DFT results

copper zirconate (CuZrO3) (R3) / SevenNet-0 (machine-learned potential) (remark: not the ground state; without LO-TO splitting) / highest-frequency Γ mode without LO–TO splitting 605 1/cm
lutetium oxide fluoride (LuOF) (R-3m) / DFT-PBEsol (remark: without LO-TO splitting) / highest-frequency Γ mode without LO–TO splitting 488 1/cm
NbTa2O6 (P-3m1), -2.4% biaxial strain in the (0001) plane / CHGNet 0.3.0 (machine-learned potential) (remark: without LO-TO splitting) / highest-frequency Γ mode without LO–TO splitting 490 1/cm
PbFBr (P4/nmm) / DFT-PBEsol (remark: without LO-TO splitting) / highest-frequency Γ mode without LO–TO splitting 262 1/cm